{"formula": "orthorhombic PRbS3", "sg": "Immm, orthorhombic", "case": "As_{P} center, 1 in 8", "xc": "HSE", "remark": "doubtful: it includes the strain energy of another functional's geometry", "substitution energy E_sub [eV]": 1.16}